Computed values

formula & space group & method & remark & K/G & compressional wave velocity [km/s] & v$_{t}$ [km/s] & v$_{m}$ [km/s] & characteristic Debye temperature Θ [K] & theoretical minimum κ$_{L}$ [W/m·K] \\
\hline
Sc5TiC4 & C2/m & r²SCAN & metallic, and in good metals electrons carry most of the heat & 1.41 & 7.99 & 4.83 & 5.34 & 645 & 1.6 \\
rhombohedral Ga$_{2}$Mn$_{2}$V$_{3}$ & R-3m & r²SCAN & metallic, and in good metals electrons carry most of the heat & 1.40 & 5.68 & 3.43 & 3.80 & 474 & 1.2 \\
monoclinic F$_{5}$InSr & C2/c & r²SCAN & - & 2.88 & 4.95 & 2.41 & 2.71 & 309 & 0.80 \\
orthorhombic O$_{9}$P$_{2}$V$_{2}$Zn & Pnma & r²SCAN+U & - & 1.80 & 6.06 & 3.42 & 3.81 & 504 & 1.4 \\
tetragonal AgCa$_{3}$Pd$_{2}$ & P4/mmm & r²SCAN & metallic, and in good metals electrons carry most of the heat & 2.17 & 3.98 & 2.13 & 2.38 & 250 & 0.57 \\
cubic MnNiTe & F-43m & r²SCAN & - & 2.12 & 4.77 & 2.56 & 2.86 & 326 & 0.80 \\
Sc2MgZn5 & Amm2 & r²SCAN & metallic, and in good metals electrons carry most of the heat & 1.95 & 4.94 & 2.73 & 3.04 & 352 & 0.88 \\
Ag8Au & I4/mmm & r²SCAN & metallic, and in good metals electrons carry most of the heat & 3.66 & 3.63 & 1.62 & 1.83 & 211 & 0.57 \\
tetragonal Cu$_{3}$La$_{2}$P$_{4}$Pd & P-4m2 & r²SCAN & metallic, and in good metals electrons carry most of the heat & 2.85 & 5.02 & 2.45 & 2.76 & 319 & 0.83 \\
monoclinic CaCrCuSe$_{3}$ & P2$_{1}$/m & r²SCAN & - & 1.93 & 4.34 & 2.40 & 2.67 & 291 & 0.68 \\
hexagonal GdPPt & P-6m2 & r²SCAN & metallic, and in good metals electrons carry most of the heat & 2.54 & 4.33 & 2.20 & 2.47 & 273 & 0.67 \\
triclinic As$_{4}$H$_{3}$O$_{12}$Tl & P1 & r²SCAN & - & 1.83 & 3.40 & 1.91 & 2.13 & 272 & 0.74 \\
YIn & Cmcm & r²SCAN & metallic, and in good metals electrons carry most of the heat & 1.82 & 4.22 & 2.37 & 2.64 & 258 & 0.54 \\
triclinic C$_{20}$H$_{14}$N$_{6}$PdS$_{4}$ & P-1 & r²SCAN+rVV10 & - & 2.83 & 3.37 & 1.65 & 1.85 & 245 & 0.73 \\
orthorhombic indium niobate (InNbO$_{4}$) & Cmmm & r²SCAN & - & 2.33 & 7.07 & 3.69 & 4.13 & 532 & 1.5 \\
HfTiRh4Zn2 & P4/mmm & r²SCAN & metallic, and in good metals electrons carry most of the heat & 2.31 & 5.43 & 2.85 & 3.18 & 389 & 1.0 \\
Sc5HfC4 & C2/m & r²SCAN & metallic, and in good metals electrons carry most of the heat & 1.36 & 7.00 & 4.27 & 4.71 & 562 & 1.4 \\
MnNiPtAl & I-4m2 & r²SCAN & metallic, and in good metals electrons carry most of the heat & 2.59 & 5.05 & 2.55 & 2.86 & 358 & 1.0 \\
monoclinic IrRh$_{2}$Sn$_{4}$ & C2/m & r²SCAN & metallic, and in good metals electrons carry most of the heat & 3.04 & 3.81 & 1.82 & 2.05 & 221 & 0.54 \\
rhombohedral LaSb$_{2}$Y & R-3m & r²SCAN+rVV10 & metallic, and in good metals electrons carry most of the heat & 1.69 & 4.24 & 2.44 & 2.71 & 254 & 0.50 \\
Sr4SeS3 & P4/mmm & r²SCAN+rVV10 & - & 1.50 & 5.02 & 2.98 & 3.30 & 324 & 0.66 \\
orthorhombic NiSi$_{3}$Sm & Cmmm & r²SCAN & metallic, and in good metals electrons carry most of the heat & 1.35 & 6.54 & 4.00 & 4.41 & 513 & 1.2 \\
monoclinic Cl$_{2}$NpSe$_{2}$ & C2/m & r²SCAN+rVV10 & - & 1.96 & 2.46 & 1.36 & 1.51 & 149 & 0.31 \\
triclinic C$_{22}$H$_{18}$CuLu$_{2}$N$_{2}$O$_{18}$ & P-1 & r²SCAN+rVV10 & - & 2.04 & 3.66 & 1.99 & 2.22 & 308 & 0.92 \\
monoclinic Cu$_{2}$Pd$_{3}$Zr$_{2}$ & C2/m & r²SCAN & metallic, and in good metals electrons carry most of the heat & 2.91 & 4.94 & 2.40 & 2.70 & 320 & 0.86 \\
Ca3SbTe & Cmce & r²SCAN+rVV10 & - & 1.50 & 4.31 & 2.56 & 2.84 & 267 & 0.52 \\
triclinic C$_{9}$H$_{7}$N$_{5}$ & P-1 & r²SCAN+rVV10 & - & 2.65 & 3.69 & 1.85 & 2.07 & 288 & 0.89 \\
monoclinic AsS$_{2}$Sb$_{2}$ & C2/m & r²SCAN+rVV10 & - & 1.50 & 3.50 & 2.08 & 2.30 & 236 & 0.50 \\
Yb(OH)2Cl & P21/m & r²SCAN+rVV10 & - & 1.85 & 4.28 & 2.40 & 2.67 & 354 & 1.0 \\
EuTiO3 & Pm-3m & r²SCAN & - & 1.71 & 7.08 & 4.06 & 4.51 & 589 & 1.6 \\
orthorhombic CaMnN$_{2}$ & Pnma & r²SCAN & metallic, and in good metals electrons carry most of the heat & 1.77 & 6.40 & 3.63 & 4.04 & 515 & 1.4 \\
monoclinic In$_{4}$Mg$_{3}$Ni$_{2}$ & C2/m & r²SCAN & metallic, and in good metals electrons carry most of the heat & 2.61 & 3.65 & 1.84 & 2.06 & 226 & 0.55 \\